Hf<sub>2</sub>ZrSe<sub>3</sub>Te<sub>3</sub> (space group P3m1, trigonal) by HSE06+D3(BJ) (remark: doubtful: it includes the strain energy of another functional's geometry) -> ΔH<sub>f</sub> -1.25 eV per atom
Hf<sub>2</sub>RuPdP<sub>2</sub> (space group I-42d, tetragonal) by HSE06 hybrid DFT -> ΔH<sub>f</sub> -0.97 eV per atom
Ti<sub>2</sub>Co<sub>2</sub>Ag (space group P4/mbm, tetragonal) by PET-OMat-S (machine-learned potential) -> ΔH<sub>f</sub> -0.23 eV per atom
Mn<sub>2</sub>ZnC (space group R-3m, rhombohedral) by optB86b-vdW (remark: doubtful: it includes the strain energy of another functional's geometry) -> ΔH<sub>f</sub> -0.07 eV per atom